{"compound": "c-In2O3", "system": "Ga_In-Mo_In complex, charge +2, spin 1/2, on the In site with 6 O at a mean 2.19 Å and the In site with 6 O at a mean 2.19 Å, about C1 symmetry, nucleus: In with 6 O at 2.14 to 2.34 Å, 3.39 Å from the atom with the most spin", "method": "DD-PBE0 on HSE06 geometries", "quadrupole coupling eQVzz/h of ¹¹⁵In [MHz]": 188, "net spin on the atom (in its Voronoi cell) [electrons]": 0.003}